First-principles data

HSE06 with r2SCAN's spin-orbit shift gives 1L-In2Se3-tet/1L-SnSb2Te4 a calculated band gap of the bottom layer of 0.585 eV and a calculated band gap of the top layer of 1.504 eV.
r2SCAN predicts that the GaN/amorphous Ta0.6Ge0.4O2.3 interface (remark: a learned potential made the glass) has an insulator density of 5.587 g/cc and an ε_∞ of the gate dielectric of 3.335.
r2SCAN with HSE06 band edges predicts that Ta3In on amorphous Al2O3 (remark: a learned potential made the glass; doubtful) has a hole barrier height of 4.27 eV.
HSE06 + spin-orbit coupling gives the In0.4375Al0.0625Ga0.5As–Al0.6875Ga0.3125As0.5625P0.4375 heterointerface, pseudomorphic on GaAs(001) a conduction band lineup (second layer measured from the first layer) of 0.324 eV, a valence band lineup (first layer measured from the second layer) of 0.642 eV, a calculated band gap of the first layer of 0.922 eV and a calculated band gap of the second layer of 1.888 eV.
r2SCAN+rVV10 with HSE06 band edges gives Fm-3m NiSi2(111) on Pnma SrCaGe(100) (remark: this method failed a lab check: a barrier's change between two metals on one substrate) an electron barrier height of 0.64 eV and a hole barrier height of 0.22 eV.
r2SCAN+rVV10 gives 1L-WSTe/1L-GaSe a binding energy per unit area of 14.94 meV/Å², an interlayer separation of 3.686 Å and an interfacial dipole of -0.069 eV.
r2SCAN+rVV10 predicts that Gd3BiO3(100) with a BaMoO3(100) overlayer has a shortest film–substrate distance of 2.12 Å and an interfacial dipole of 0.35 eV.
r2SCAN+rVV10 with HSE06 band edges predicts that an IrGe(001) contact to InGa3N4(010) [wurtzite (11-20)] (remark: this method failed a lab check: a barrier's change between two metals on one substrate) has an electron barrier height of 0.64 eV and a hole barrier height of 1.55 eV.
r2SCAN with HSE06 band edges gives ErBi deposited on Si(001) (remark: this method failed its lab check; 4f levels left out) an electron barrier height of 0.39 eV and a hole barrier height of 0.73 eV.
r2SCAN with HSE06 band edges gives Ca deposited on ZnO(0001) (remark: this method failed its lab check) an electron barrier height of 0.13 eV and a hole barrier height of 2.37 eV.
r2SCAN+rVV10 gives ZnWO4(010) covered by CuZn(110) (remark: this method failed a lab check: a work of adhesion's change between two substrates) an interfacial cleavage energy of 0.71 J/m², a min(W_sep, 2γ_metal) of 0.71 J/m² and a contact angle of 124 deg.
r2SCAN+rVV10 predicts that B6P(0001) with a Tm(0001) overlayer has a shortest film–substrate distance of 2.39 Å and an interfacial dipole of -1.32 eV.